r2SCAN on HSE06 geometries run on bixbyite yttria, defect pair of N substituting for O and N substituting for O, charge +1, spin 1/2, about C2 symmetry, nucleus: O with 4 Y at 2.24 to 2.33 Å, 2.97 Å from the atom with the most spin, mean of 2 alike finished: ¹⁷O quadrupolar coupling constant CQ = -1.21 MHz, Voronoi atomic spin population ρ = -0.002 electrons